Calculated properties

compound	space group	case	theory	result
Hf-Zn compound Hf$_{3}$Zn	Pmm2, No. 25	cell parameters taken from Ti$_{3}$Zn	PBE	calculated band gap 0.00 eV
PtZrS$_{2}$Se$_{2}$	-	sheet, uniaxial strain ε$_{xx}$ = +4.5%, x ∥ shortest lattice vector	HSE06@PBE	calculated smallest direct gap 1.761 eV